| crystal | space group | functional | remark | result |
|---|---|---|---|---|
| Ta<sub>2</sub>TiNi<sub>3</sub>Al<sub>18</sub> | C2 | DFT-r2SCAN | - | mean separation ⟨d⟩ between titanium and its 12 closest neighbors 2.811 Å; mean separation ⟨d⟩ between tantalum and its 12 closest neighbors 2.787 Å |
| Zr<sub>5</sub>TiSn<sub>2</sub> | Pm | DFT-r2SCAN | - | mean separation ⟨d⟩ between titanium and its 12 closest neighbors 3.124 Å; mean separation ⟨d⟩ between zirconium and its 12 closest neighbors 3.147 Å |
| Cu<sub>8</sub>Ti<sub>3</sub> | C2/m | DFT-r2SCAN | - | mean separation ⟨d⟩ between titanium and its 12 closest neighbors 2.635 Å |
| TiNiAl6 | C2 | DFT-r2SCAN | - | mean separation ⟨d⟩ between titanium and its 12 closest neighbors 2.776 Å |
| ScHfZr5Ti | Amm2 | DFT-r2SCAN | - | mean separation ⟨d⟩ between titanium and its 12 closest neighbors 3.166 Å |
| Ta<sub>3</sub>TiRu<sub>4</sub>Ni<sub>4</sub>Pt<sub>4</sub> | Immm | DFT-r2SCAN | - | mean separation ⟨d⟩ between titanium and its 12 closest neighbors 2.698 Å |
| TiCrCo<sub>10</sub> | P1 | DFT-PBEsol | doubtful | mean separation ⟨d⟩ between titanium and its 12 closest neighbors 2.494 Å |
| TaTiCo4Al10 | C2/m | DFT-r2SCAN | - | mean separation ⟨d⟩ between titanium and its 12 closest neighbors 2.691 Å; mean separation ⟨d⟩ between tantalum and its 12 closest neighbors 2.700 Å |
| Zr<sub>2</sub>TiCo<sub>3</sub>Cu<sub>6</sub> | Fmmm | DFT-r2SCAN | - | mean separation ⟨d⟩ between titanium and its 12 closest neighbors 2.619 Å |